DFT results

With r2SCAN meta-GGA, we obtain for TaRbCsSbO6 [No. 12] a net spin moment of 0.0 μ_B/atom.
Calculations on ZrK3BBr10 [No. 161] with r2SCAN meta-GGA yield a net spin moment of 0.0 μ_B/atom.
With r2SCAN meta-GGA, we obtain for SrRh2Zn2 [I4/mmm] a net spin moment of 0.0 μ_B/atom.
Calculations on HoNa5Te4 [No. 59] with DFT (PBE) (remark: 4f moments left out) yield a net spin moment of 0.0 μ_B/atom.
Calculations on AsCl5 [No. 215] with r2SCAN meta-GGA yield a net spin moment of 0.0 μ_B/atom.
With r2SCAN meta-GGA, we obtain for Ga2Co2S5 [No. 5] a net spin moment of 0.0 μ_B/atom.
With r²SCAN+rVV10, we obtain for Nb2MnTeS3 [No. 7] a net spin moment of 0.0 μ_B/atom.
Calculations on Mn2O3 [No. 15] with r2SCAN meta-GGA yield a net spin moment of 0.0 μ_B/atom.
Calculations on VLi3S4 [No. 215] with DFT (PBE) yield a net spin moment of 0.0 μ_B/atom.
Calculations on LiTiCl3 [R32] with r²SCAN+U+rVV10 yield a net spin moment of 0.4 μ_B/atom.
Calculations on S2O3Br2Cl2 [No. 1] with r²SCAN+D4 yield a net spin moment of 0.0 μ_B/atom.
With DFT (PBE), we obtain for BeFe2VB4 [No. 47] a net spin moment of 0.3 μ_B/atom.